First-principles data

compound, space group, case, theory, remark, result
gaseous CrO2(OH)(OiPr), -, name: hydroxo(isopropoxo)dioxochromium, ωB97M-V//ωB97X-D3(BJ), -, Cr 3d share of the extra electron's orbital in the relaxed anion 65 %; O 2p share of the extra electron's orbital in the relaxed anion 26 %; share of the extra electron's orbital in the relaxed anion that lies outside the free atoms' occupied shells 6 %; root-mean-square radius of the extra electron's orbital in the relaxed anion 1.2 Å
polar orthorhombic (Pca21) Hf0.5Zr0.5O2, -, "clamped to the polar phase's (011) plane at +3% biaxial strain, in its own lowest orientation, one quasi-random Hf16Zr16O64 cell", r²SCAN+rVV10, -, volume per cation site 34.77 Å³; mean in-plane stress (positive if tensile) 9.6 GPa
a-HfO2 on a-InGa3Zn2O8, -, "Sn on Ga's site with added H (charge +2; 2.3 Å into the amorphous InGa3Zn2O8 from the interface; nearest its centre are O at 1.3 Å, O at 1.8 Å and O at 2.2 Å) in a stack", PBEsol on HSE06 geometries, atoms' shifts narrowly missed their lab check; one small model of the interface; includes a wider rearrangement of the stack; atoms move off their sites, "initial-state O 1s binding-energy shift caused by the defect (one atom 1.3 Å from the defect's centre) -0.03 eV; initial-state O 1s binding-energy shift caused by the defect (one atom 1.8 Å from the defect's centre) 0.61 eV; initial-state O 1s binding-energy shift caused by the defect (one atom 2.2 Å from the defect's centre, the lower in value of 2 sorts there) 0.04 eV; initial-state O 1s binding-energy shift caused by the defect (one atom 2.2 Å from the defect's centre, the higher in value of 2 sorts there) 0.50 eV; initial-state Ga 2p binding-energy shift caused by the defect (one atom 2.2 Å from the defect's centre, the lower in value of 2 sorts there) -0.19 eV; initial-state Ga 2p binding-energy shift caused by the defect (one atom 2.2 Å from the defect's centre, the higher in value of 2 sorts there) 0.33 eV"
amorphous ternary oxide containing indium and gallium in a mole ratio of 3 to 1, -, "In atom (bonded to 5 O at 2.09 to 2.17 Å), melt-quench model no. 7, without defects", r²SCAN with semicore states, "such values missed their lab check, which had only other elements; a learned potential made the glass", quadrupole coupling C_Q of ¹¹⁵In 199 MHz
amorphous ternary oxide containing gallium and zinc in a mole ratio of 2 to 1, -, "Ga atom (neighbours O at 1.94, 1.95, 1.99 and 2.06 Å; H at 1.61 Å; nearest metal Ga at 2.77 Å; 1.61 Å from the defect) at interstitial H (charge -1; as H on metal; nearest metals Ga at 1.6 Å, Zn at 2.1 Å, Ga at 2.3 Å, Ga at 2.9 Å and Ga at 3.1 Å)", HSE06 ΔSCF on r²SCAN geometries, "not checked against measurements; a learned potential made the glass; usually not the lowest form at this charge; includes a lasting rearrangement of the glass; without the cell's charged background, about 0.2 eV higher per unit of positive charge", core-level Ga 2p binding-energy shift (relative to its element's mean in the defect-free film) -0.61 eV
AlN, F-43m, "in shear on (111) along [-1-12], other stresses relaxed", RPBE, past the first instability in r2SCAN, true shear stress (at 21% shear strain) 23.9 GPa; true shear stress (at 24.5% shear strain) 27.5 GPa; true shear stress (at 28% shear strain) 30.3 GPa; true shear stress (at 31.5% shear strain) 32.1 GPa; true shear stress (at 35% shear strain) 32.7 GPa; true shear stress (at 38.5% shear strain) 32.2 GPa
alpha-GaN, -, "Al_Ga–F_i pair, charge 0, spin 1/2, about Cs symmetry, nucleus: Al with 1 F at 1.72 Å and 3 N at 1.87 to 1.88 Å, part of the defect, 3.11 Å from the atom with the most spin", DD-PBE0 on HSE06 geometries, this charge is never the stable one, quadrupole coupling eQVzz/h of ²⁷Al 17.8 MHz; net spin on the atom (in its Voronoi cell) -0.001 electrons
amorphous In-Ga-Zn-O (In:Ga:Zn = 1:1:4), -, "Ga atom (bonded to 4 O; 3.69 Å from the defect) at an O vacancy (charge 0; the missing O was bonded to 1 In and 2 Zn; nearest metals Zn at 1.6 Å, Zn at 1.7 Å, In at 1.8 Å, Zn at 2.8 Å and In at 3.0 Å)", LAK on r²SCAN geometries, such values missed their lab check; a learned potential made the glass, quadrupole coupling C_Q of ⁷¹Ga 11.9 MHz
GaAl3P4 (gallium aluminum phosphide), P-43m, "Ni_Al defect, ordered phase of the alloy, optimal growth conditions for incorporation, chemical potentials of -0.66 eV (Ni) and -1.19 eV (Al) relative to their elemental references", r²SCAN with HSE06 band edges, not checked against measurements, formation energy with Fermi level at valence band top (charge 0) 1.96 eV; formation energy with Fermi level at valence band top (charge -1) 2.96 eV; formation energy with Fermi level at valence band top (charge -2) 5.07 eV; formation energy with Fermi level in mid gap 1.80 eV
V_Se+H near the a-Al2O3/1L-WSe2 interface, -, at a depth of 1.6 Å in single-layer WSe2 from interface 1, HSE06+D3(BJ), one site in one model; includes a wider rearrangement of the stack; the passivant doesn't stay bonded at the defect; the defect moves or rebonds away from this site; its depth differs with its charge; not checked against measurements, binding energy (positive if bound) relative to a free H atom (charge 0 before and after) 2.75 eV; binding energy (positive if bound) relative to a free H atom (Fermi level at the VBM of monolayer WSe2) 3.74 eV; binding energy (positive if bound) relative to a free H atom (Fermi level at mid-gap of monolayer WSe2) 2.87 eV
"hydroxylated m-HfO2(-111) with 2.3 terminal OH, 2.3 bridging OH and 2.3 H2O per nm²", -, "surface O atom (bonded to Hf, and to Ta of the adsorbate; accepting an H bond from O; 0.3 Å below the adsorbate-free surface's top heavy atom) beside the adsorbed product of the step O-H* + Ta(NMe2)5 → O-Ta(NMe2)4* + HNMe2, coverage 0.76 × 10¹⁴ cm⁻²", r²SCAN on r²SCAN+rVV10 geometries, the product may have lower forms, "Bader charge of O (ground state) -1.21 e; Bader charge of O (with the core hole, counting its charge) -0.76 e"
HfZrO4 (hafnium zirconium oxide), Pc, "Si_Hf–Si_Hf pair, polar orthorhombic phase, alternating Hf/Zr (001) layers, charge state +1, S = 1/2, approximately C1 symmetry", r²SCAN on HSE06 geometries, "a lower, rearranged state exists", net spin on all the Hf atoms 0.00 electrons; net spin on all the O atoms 1.03 electrons; net spin on all the Si atoms -0.02 electrons; net spin on all the Zr atoms -0.01 electrons
MoH2(EtCp)2 adsorbed on Mo(110) precovered with 9.1 CO per nm², -, 1.75 nm² surface supercell, r²SCAN+rVV10//rev-vdW-DF2, "the same calculation in rev-vdW-DF2 missed its lab check on clean surfaces; an adsorbate's ring lies on the surface, and has nearly left its metal; an adsorbed state may be short-lived", adsorption energy (negative if bound) -3.71 eV
Nb in place of one Si atom 0.3 Å below the Si-terminated C49-TiSi2(021) surface, -, axes a < c < b, BEEF-vdW on rescaled rev-vdW-DF2 geometries, the same calculation in rev-vdW-DF2 missed its lab check on pure metals; the real surface would probably be partly covered by its own adatoms, "substitution energy (Nb taken from solid Nb, Si returned to solid Si) 1.39 eV; segregation energy (from the like site 5.1 Å deep, negative if this site is favored) -0.72 eV"
Ir(hfac)(CO)2 adsorbed on Ir(211) precovered with 7.7 O per nm², -, "1.82 nm² cell, hfac: hexafluoroacetylacetonate", rev-vdW-DF2, this method missed its lab check on clean surfaces; an adsorbed state may be short-lived; it binds differently on the clean surface, change in adsorption energy from the clean surface (positive if weaker) 2.81 eV
zinc-blende AlP, F-43m, "interstitial Pd, with the pure elements as reservoirs", r²SCAN with HSE06 band edges, a lower state may be missing; not checked against measurements, formation energy with Fermi level in mid gap 0.79 eV; most stable charge with Fermi level in mid gap 0.00 e
interstitial C near the interface of SiO2 on the polar faces of 4H-SiC (model 3), -, "5.4 Å into the 4H-SiC from interface 2, the C face, (000-1), of 4H-SiC against SiO2, bonded to 1 C + 2 Si at charge +2, bonded to 4 Si at charge -2", HSE06 hybrid DFT, one site in one model, "net spin moment (charge state +2) 0.00 μB; length of the C atom's shortest bond, to C (charge state +2) 1.251 Å; intrinsic atomic orbital (IAO) charge of the C atom (charge state +2) -0.29 e"
amorphous ternary oxide containing indium and gallium in a mole ratio of 1 to 2, -, "14 O atoms (those within 4 Å of the defect) at an O vacancy holding one H (charge +1; as H on metal; the missing O was bonded to 2 Ga; nearest metals Ga at 1.8 Å, Ga at 2.0 Å, Ga at 2.7 Å, In at 3.3 Å and In at 3.6 Å)", r2SCAN meta-GGA, "not checked against measurements; a learned potential made the glass; without the cell's charged background, about 0.2 eV higher per unit of positive charge", mean initial-state O 1s binding-energy shift (relative to the same atoms without the defect) 0.16 eV
gas-phase dissociative ionization e⁻ + CrO2(NEtMe)2 → CrO(NEtMe)2 + O⁺ + 2 e⁻, -, -, B2GP-PLYP-D3(BJ)//ωB97X-D3(BJ), not checked against measurements; the double hybrid and the other functionals disagree; spin-contaminated, thermochemical threshold energy at 0 K 20.41 eV
amorphous In-Ga-Zn-O (In:Ga:Zn = 10:1:1), -, "Ga atom (bonded to 4 O; 3.72 Å from the defect) at an O vacancy (charge +2; the missing O was bonded to 2 In and 1 Zn; nearest metals Zn at 1.7 Å, In at 2.5 Å, In at 2.6 Å, In at 3.4 Å and In at 3.5 Å)", HSE06 on r²SCAN geometries, such values missed their lab check; a learned potential made the glass, quadrupole coupling C_Q of ⁷¹Ga 14.4 MHz
the gas-phase dissociative ionization e⁻ + W(CO)5(PMe3) → W(CO)5⁺ + PMe3 + 2 e⁻, -, -, r²SCAN-D4//ωB97X-D3(BJ), not checked against measurements, thermochemical threshold energy at 0 K 10.82 eV
amorphous Ga-Zn oxide (Ga:Zn = 1:2), -, "O atom (bonded to 4 Zn; 2.80 Å from the defect) at an O vacancy holding one H (charge -1; as H on metal; the missing O was bonded to 1 Ga and 3 Zn; nearest metals Zn at 1.7 Å, Ga at 1.9 Å, Zn at 1.9 Å, Zn at 2.0 Å and Zn at 3.5 Å)", HSE06 on r²SCAN geometries, "such values missed their lab check; a learned potential made the glass; it may ionize in a larger cell; metals trap two of the electrons, and in HSE06 such forms are almost never as stable as charge +1", quadrupole coupling C_Q of ¹⁷O -1.98 MHz
cobalt interstitial in amorphous WO3, -, "cell average, taking the minimum-energy configuration from each cell", PBEsol on r²SCAN geometries, not checked against measurements; a learned potential made the glass, transition level above valence band (+3/+2) 0.98 eV
water-solvated [MoO(H2PO4)(OH)2(H2O)2] complex, -, "distorted octahedral, doublet, ligand bound by 1 phosphoryl O, protonated at phosphoryl O ×2; ligand, in any protonation state: phosphate", ωB97M-V/SMD//B3LYP-D4 with no outer waters, -, spin population on Mo 0.98
gaseous Zr(OMe)3(OSiMe3), -, name: trimethoxo(trimethylsiloxo)zirconium, ωB97M-V without VV10//ωB97X-D3(BJ), not checked against measurements, mean static electronic polarizability 23.9 Å³
InGaZnO4 (space group R3m) with 4% Sb substitution on the Zn sublattice (4.9×10²⁰ cm⁻³), -, "crystalline, separate Ga and Zn layers, periodic dopants (q = 0, site sym. m), undoped r2SCAN cell, w/o SOC", LAK on r²SCAN geometries, the same calculation in HSE06 missed its lab check, rise of the absorption edge (undoped host with as many electrons in rigid bands) 0.766 eV; optical effective mass (undoped host with as many electrons in rigid bands) 0.359 m_e; unscreened plasma energy (undoped host with as many electrons in rigid bands) 1.37 eV
low-cristobalite SiO2(101) (single-silanol coverage: 4.9 nm⁻²), -, "band of the C-H stretch of CH bonded to two C and Hf (10 modes per cell) at the reacting site after the step O-H* + HfCp2Me2 → O-Hf(C5H5)2Me* + CH4, 1.6 nm² supercell", r²SCAN+rVV10, the product may have lower forms, mean length of the stretching bonds 1.081 Å; Cartesian force constant between the bond's two atoms (along the bond) 33.7 eV/Å²
BH3 on ruthenium(0001) with a Me-amd precoverage of 3.1 per nm², -, "1.59 nm² cell, Me-amd: N,N'-dimethylacetamidinate", optB88-vdW//rev-vdW-DF2, the same calculation in rev-vdW-DF2 missed its lab check on clean surfaces; the clean surface's cell may differ in width, change in adsorption energy from the clean surface (positive if weaker) 0.32 eV
reaction Ni(iPr-amd)* → Ni(CH3CH(CH2)NC(CH3)NCH(CH3)CH3)* + H* on Ni/Si-terminated NiSi(010) (axes b < a < c), -, "iPr-amd: N,N'-diisopropylacetamidinate", optB88-vdW//rev-vdW-DF2, this method puts whole depositions too far uphill, reaction energy (each species adsorbed separately) -0.56 eV
Ga3AlP4 (gallium aluminum phosphide), P-43m, "Pt_Al defect, ordered alloy", r²SCAN with HSE06 band edges, "spin-orbit coupling matters here, and is left out; less sure for a partly filled d or f shell; a lower state may be missing", transition level above valence band (-1/-2) 1.66 eV; transition level below conduction band (-1/-2) 0.63 eV
amorphous ternary oxide containing indium and gallium in a mole ratio of 1 to 5, -, "O atom (bonded to 1 In and 2 Ga; 3.56 Å from the defect) (the lower in coupling of 2 such) at an O vacancy holding one H (charge +1; as H on metal; the missing O was bonded to 3 Ga; nearest metals Ga at 1.8 Å, Ga at 1.9 Å, Ga at 2.2 Å, Ga at 3.6 Å and Ga at 3.8 Å)", HSE06 on r²SCAN geometries, such values missed their lab check; a learned potential made the glass, quadrupole coupling C_Q of ¹⁷O 5.59 MHz
alpha-Al2O3, R-3c, "Ga_Al–Zr_Al pair, ground-state structure at each charge state q", HSE06 hybrid DFT, not checked against measurements, transition level above the valence band top at a hydrostatic volume change of -1.5% (+1/-1) 6.214 eV; transition level above the valence band top at a hydrostatic volume change of +1.5% (+1/-1) 6.008 eV; transition level above the valence band top at -2% biaxial strain in the (001) plane (+1/-1) 6.308 eV; transition level above the valence band top at +2% biaxial strain in the (001) plane (+1/-1) 5.688 eV; transition level above the valence band top at -1% strain under uniaxial stress along [100] (+1/-1) 6.144 eV; transition level above the valence band top at +1% strain under uniaxial stress along [100] (+1/-1) 6.036 eV